Formula, Symmetry, System, Functional, Remark, Result, measured
BiMg2SbYb, "P3m1, #156", -, GGA-PBE, doubtful, static εr 20, -
Bi3SbTe6, Cm, "sheet, 1 layer", PBE+D3(BJ), -, E_vac − E_CBM 4.3 eV, -
indium gallium aluminum phosphide InGaAlP3, "C2221, #20", -, GGA-PBE, doubtful: it includes the strain energy of another functional's geometry, heat of formation -0.4 eV atom⁻¹, -
(001)-oriented anatase-type O2Sn surface, "I41/amd, #141", 15.6-Å-thick slab, GGA-PBE, -, mean nearest-neighbour distance 2.089 Å; film thickness (nucleus to nucleus) 14.16 Å; minimum interatomic distance 2.080 Å, -
HfTiO4, I-4m2, "(100) surface, 3.9 Å film", GGA-PBE, doubtful: it includes the strain energy of another functional's geometry, specific surface energy 0.6 J/m2, -
FeSb2, Pnnm, "(001) surface, 6.2 Å film", GGA-PBEsol, doubtful, E_vac − EF 4.3 eV, -
AgAl4Ga2Hf4Zn, "P-1, #2", -, GGA-PBE, -, density of states N(E) averaged over approximately EF ± 0.4 eV 0.542 states/eV per atom; formation energy referenced to the C2/m phases of Hf4AgZnAl6 and Hf4AgZnGa6 -11.17 meV atom⁻¹, -
4H-Ge, -, "neutral vacancy (site 2 of 2), 32 atoms/cell", GGA-PBE, -, mean radial displacement of the defect's first coordination shell (positive outward) -0.147 Å; maximum atomic displacement in the host lattice 0.403 Å, -
MgCdI4, -, sheet, GGA-PBE, -, E_vac − E_CBM 4.1 eV, -
MnRuP2, Pmc21, "(010) surface, 6.1 Å film", GGA-PBE, -, density of states N(E) averaged over approximately EF ± 0.2 eV 0.817 states/eV per atom; spin polarisation near the Fermi level -11.06 %; maximum site-projected spin moment 1.281 μB, -
ordered CuSe0.5Te0.5, "Pmm2, #25", "2D sheet, 1-layer-thick film", LDA, doubtful, density of states N(E) averaged over approximately EF ± 0.2 eV 0.364 states/eV per atom, -
ordered Pd3Zn0.5Hg0.5, "P-6m2, #187", -, GGA-PBE, doubtful: it includes the strain energy of another functional's geometry, formation energy referenced to the P63/mmc phases of Pd3Zn and Pd3Hg 16.98 meV atom⁻¹, -
(0001)-oriented hexagonal Cl3Gd surface, -, 8.1-Å-thick slab, HSE, -, net magnetic moment μ 1.8 μ_B/atom, -
silver indium selenide AgInSe2, "P4/nmm, #129", -, r²SCAN, -, density of states N(E) averaged over approximately EF ± 0.4 eV 0.269 states/eV per atom, -
ordered Ge0.1875Si0.8125, "Cm, #8", -, GGA-PBE, -, lattice parameter a 25.55 Å; b-axis length 3.903 Å; length of lattice vector c 6.761 Å, -
ordered Ge0.5Si0.5S2, "I-4, #82", "neutral silicon self-interstitial, 30-atom supercell, referenced to the pure elements", PET-MAD-S 1.6 (machine-learned potential), -, formation energy E_f 2.5 eV, -
C2GeSi2Sn, "P3m1, #156", "neutral vacant tin site, 24 atoms/cell", GGA-PBEsol, -, mean radial displacement of the defect's first coordination shell (positive outward) 0.087 Å; maximum atomic displacement in the host lattice 0.178 Å, -
zinc-blende GaSb, F-43m, "Si substituting for Ga, 6.25% Si", GGA-PBE, -, theoretical HOMO-LUMO gap 0.000 eV, -
CuPt-ordered Ga2PAs, R3m, "(11-20) surface, 6.0 Å film", HSE06@PBE, -, ionization potential 5.6 eV, -
Zn-Al compound ZnAl, "R-3m, #166", "(11-20)-oriented surface, 8.6-Å-thick slab", PBE+D3, -, E_vac − EF 4.0 eV, -
AgBr3Cl3Cs2In, "Fmm2, #42", -, WC, doubtful: the gap is so narrow that the bands may be inverted, CBM effective mass 0.20 m_e, -
CoPd, Pmmn, -, LDA, -, density of states N(E) averaged over approximately EF ± 0.2 eV 1.128 states/eV per atom; average Fermi velocity 2.872 10⁵ m/s; spin polarisation near the Fermi level -74.81 %; maximum site-projected spin moment 1.805 μB, "CoPd (phase not stated): ordered moment 2 μB (for Co, neutron diffraction)"
Hf3TiO8, I-42m, "neutral Ti-on-Hf antisite (8-fold site), 24-atom cell", GGA-PBEsol, -, theoretical width of the largest electronic gap close to EF 2.390 eV; theoretical HOMO-LUMO gap 2.390 eV, -
CoFeP2S6, "C2, #5", "2D sheet, 1-layer-thick film", rev-vdW-DF2, -, net magnetic moment μ 0.5 μ_B/atom, -